First-principles data

slab model of the antipolar orthorhombic Pbca Hf0.5Zr0.5O2 (001) surface (free-standing, 6 cation layers), orientation given in the axes of a 10.0 × 5.2 × 5.1 Å cell, Hf planes alternating with Zr planes, 2 H2O per surface, in-plane cell area 53 Å² by r2SCAN on r2SCAN+rVV10 geometries (remark: the same calculation in r2SCAN+rVV10 missed its lab check) → surface energy γ (mean of both faces, relative to the crystal and free H2O at 0 K) 0.5 J/m², energy of adsorption on the initially bare film, per H2O (negative when energetically favoured) -2.304 eV